Computed values

Q: What does r2SCAN give for P replacing Si in ordered Ge₀.₇₅Si₀.₂₅ (C2/m) (1/12 substitution)?
A: The cell parameter a is 13.13 Å, the cell parameter along the b axis is 3.991 Å, the lattice constant c is 6.857 Å, the average distance from the impurity site to the 4 nearest atoms is 2.403 Å and the relative variation of the volume per atom is 0.235 %.